First-principles data

AuCaAs [No. 216] by r2SCAN+rVV10 -> density 7.52 g/cm3, energy relative to competing phases 184 meV per atom, energy of cohesion 3.83 eV/atom, N(E_F) 0.01 per eV per atom
ordered NaBa0.75Sr0.25H3 [No. 6] by r²SCAN -> density 3.09 g/cm3, energy relative to competing phases 35 meV per atom, energy of cohesion 2.48 eV/atom
NbHfHS4 [No. 194] by r2SCAN+D4 -> density 5.20 g/cm3, energy relative to competing phases 52 meV per atom
ThBiSb [Pnma] by r²SCAN -> density 10.05 g/cm3, energy relative to competing phases 49 meV per atom, energy of cohesion 4.37 eV/atom, N(E_F) 0.09 per eV per atom
Hg3AsSe4I [No. 186] by r2SCAN+rVV10 -> density 7.16 g/cm3, energy relative to competing phases -8 meV per atom, energy of cohesion 2.20 eV/atom
Be(OH)F [P212121] by r2SCAN+rVV10 -> density 2.37 g/cm3, energy of cohesion 4.99 eV/atom
Th2Ag2TlPb [P3m1] by r²SCAN -> density 11.64 g/cm3, energy relative to competing phases 3 meV per atom, energy of cohesion 4.03 eV/atom, N(E_F) 0.46 per eV per atom
MgTlBiH [P4/nmm] by r²SCAN -> density 8.40 g/cm3, energy of cohesion 2.22 eV/atom, N(E_F) 0.289 per eV per atom